Computed values

* HCOOH* → HCO* + OH* on PF$_{3}$-precovered Ru(0001) (2.9 PF$_{3}$/nm²), slab area 1.02 × 10⁻¹⁴ cm² per cell: rev-vdW-DF2 length of the breaking C-O bond in the transition state 1.99 angstrom, magnitude of the TS imaginary frequency with the slab atoms held fixed 267 1/cm, q$_{Bader}$(ads) at the TS -0.69 e, ZPE correction to E$_{a}$,fwd -0.07 eV